Calculated properties

formula  space group  case  functional  remark  ionization energy [eV]
HLiO  P4/nmm  freestanding sheet, 2-layer stack  PBE+D3(BJ)  -  5.00
N2OTi2 (010)  Cmc21  12.0 Å thick  DFT-PBEsol  -  4.64
AlAsIn2Sb2 (11-20)  P3m1  6.6 Å thick  DFT-PBE  -  4.74
Ge2Se3Sn2Te  Pm  freestanding sheet, 1L  rev-vdW-DF2  doubtful  4.42
S5SeSn3  R3  freestanding sheet, 1L  DFT-HSE06  doubtful  7.22
AsGaInSb (11-20)  P3m1  4.4 Å thick  DFT-PBE  -  5.21
WSeTe  P63mc  sheet, 1 layer  r2SCAN+rVV10  doubtful  4.75
CaO6Ta2 (100)  P42/mnm  4.9 Å thick  DFT-PBE  -  7.73